[DD-PBE0 on HSE06 geometries] wurtzite AlN (P63mc), Ge on N's site, charge 0, spin 1/2, about C1 symmetry, nucleus: Al with 3 N at 1.88 to 1.89 Å and 1 Ge at 2.26 Å, 2.26 Å from the atom with the most spin (remark: the isotropic part lacks core polarization): isotropic ²⁷Al hyperfine coupling a = -14.1 MHz, axial ²⁷Al hyperfine coupling b (A∥ = a + 2b) = 0.59 MHz
[HSE06] α-Al₂O₃ (R3̄c), Al vacancy defect, charge +1, spin 1, about C1 symmetry, nucleus: Al with 6 O at 1.84 to 1.96 Å, 1.91 Å from the atom with the most spin (remark: the state is in doubt; the isotropic part lacks core polarization): isotropic ²⁷Al hyperfine coupling a = -9.63 MHz, axial ²⁷Al hyperfine coupling b (A∥ = a + 2b) = 0.70 MHz